Calculated properties

compound, symmetry, system, method, "calculated direct gap Eg,dir [eV]"
W₄S₅Te₃, Pm, -, r²SCAN, 0.501
rocksalt LiH, -, -3% axial strain in the [110] direction, GW (G0W0@PBE), 4.747